Within r2SCAN, Cᵢ× in tetragonal Sr₂Ti₂O₅ (P4/mmm, tetragonal) (periodic cell with 36 atoms) is found to have a maximum host-atom displacement of 0.208 Å.